DFT results

Within DD-RSH-CAM, Gd₂CN₂O₂ (P3̄m1, no. 164) is found to have a net moment of 2.00 μB per atom.

Within LDA (VWN), VAu₅ (P2/m, no. 10) (+1.5% biaxial strain in the (001) plane) is found to have a net moment of 0.00 μB per atom.

Within DFT-PBEsol, CoPt₈ (I4/mmm, no. 139) (remark: doubtful: two programs disagree under PBEsol) is found to have a net moment of 0.43 μB per atom.

wolframite nickel tungsten oxide (-2% biaxial strain in the (001) plane) was studied in DFT-PBEsol (remark: not the ground state), where its net moment equals 0.33 μB per atom.

VInF₃ (Pm3̄m, no. 221) (-3% biaxial strain in the (111) plane, other dimensions held) was studied in DFT-PBEsol, where its net moment equals 0.00 μB per atom.

Within DFT-r2SCAN, ScRhFeCd (I-4m2) (remark: doubtful: it relaxed to a cell whose proportions differ from the given one's by over 8%) is found to have a net moment of 0.61 μB per atom.

Within DFT-r2SCAN, WRuCoNi (Pmmm, no. 47) is found to have a net moment of 0.28 μB per atom.

Within optB88-vdW, WCo₈ (I4/mmm, no. 139) is found to have a net moment of 0.94 μB per atom.

stannite Ag₂CoSnS₄ was studied in DFT-r2SCAN (remark: not the ground state), where its net moment equals 0.38 μB per atom.

Within DFT-r2SCAN, MnSnO₃ (manganese metastannate) (R3̄, no. 148) (on the lattice of MgSnO3) is found to have a net moment of 1.00 μB per atom.

Within DFT-PBEsol, Mn₃Co₄Ge (I4/mmm, no. 139) is found to have a net moment of 1.62 μB per atom.

PdNi₂Al (P4/mmm, no. 123) (-1.5% uniaxial strain along [001]) was studied in DFT-r2SCAN, where its net moment equals 0.21 μB per atom.

Within DFT-HSE06, MnGa₂O₄ (manganese gallium oxide) (I4̄, no. 82) is found to have a net moment of 0.71 μB per atom.

PtMn (P4/mmm) (-1.6% uniaxial strain along [001]) was studied in r2SCAN+rVV10, where its net moment equals 0.00 μB per atom.

Mn₂Ru₄Al₃In₃ (I4/mmm, no. 139) was studied in DFT-HSE06, where its net moment equals 0.71 μB per atom.

Within DFT-r2SCAN, MoVS₂Se₂ (P3m1, no. 156) (at 4 GPa) is found to have a net moment of 0.16 μB per atom.